Simulation summary

Q: What does PET-OMAD-S (machine-learned potential) give for Hf2TiMoN4 [R3m]?
A: The formation energy is -1.51 eV/atom.

Q: What does PBE+U give for Gd₉Nb₄As [No. 194]?
A: The formation energy is -0.07 eV/atom.

Q: What does PBEsol give for PdPt₅Ge₃ [No. 38] (+3.6% shear strain between [100] and [001])?
A: The mean distance to the nearest neighbour is 2.496 Å, the shortest distance from Ge to its first shell of neighbours is 2.446 Å and the longest distance from Ge to its first shell of neighbours is 2.839 Å.

Q: What does PBE give for LiCrO₂ [No. 12]?
A: The lattice constant a is 4.944 Å, the lattice constant b is 2.940 Å, the lattice constant c is 5.129 Å, the density is 4.274 g/cm³, the mean distance to the nearest neighbour is 2.027 Å and the β of the conventional cell is 108.6 °.

Task: estimate the PBE result for Mn6PAs3 [Cmc21].
Answer: lattice constant a 3.355 Å, lattice constant b 12.94 Å and lattice constant c 12.73 Å

Q: What does r²SCAN give for Re₃B [No. 63] (-0.75% biaxial strain in the (001) plane)?
A: The density of states within about 0.2 eV of the Fermi level is 0.546 states/eV per atom, the energy relative to the unstrained cell is 2.567 meV/atom and the mean in-plane stress, positive in tension is -4.415 GPa.

Task: estimate the SevenNet-l3i5 (machine-learned potential) result for TiMoN₂ [No. 156].
Answer: elastic constant C44 25.58 GPa, Poisson's ratio (Hill average) 0.421, longitudinal speed of sound in a polycrystal 7.004 km/s, transverse speed of sound in a polycrystal 2.587 km/s and elastic Debye temperature 380.2 K

Task: estimate the optB88-vdW result for YTaIBr7 [P1].
Answer: formation energy -1.66 eV/atom

Task: estimate the PBEsol result for ZrTa₄C₅ [No. 12].
Answer: density of states within about 0.2 eV of the Fermi level 0.284 states/eV per atom

Q: What does CHGNet 0.3.0 (machine-learned potential) give for Sr₂HfTiO₆ [No. 87]?
A: The volume is 13.1 Å³/atom.

Q: What does MACE-MPA-0 (machine-learned potential) give for CaF2-type PtAl₂?
A: The bulk modulus is 117 GPa.

Q: What does PBE give for ordered Ta₀.₂₅Nb₀.₇₅N [No. 25]?
A: The density is 9.783 g/cm³, the mean distance to the nearest neighbour is 2.225 Å, the lattice constant a is 2.912 Å, the lattice constant b is 2.913 Å, the lattice constant c is 10.32 Å and the mean distance from the N site to its 6 nearest neighbours is 2.239 Å.